Computed values

When the (111) CaF2-type nickel disilicide surface (slab thickness = 9.4 Å) is calculated with GGA-PBE (remark: doubtful: it includes the strain energy of another functional's geometry), the surface energy is 1.09 J/m2.